Simulation summary

compound, symmetry, system, method, cleavage energy [J/m^2]
1T-SnSe2, P-3m1, "sheet, 1 layer", SevenNet-l3i5+D3(BJ) (machine-learned potential), 0.34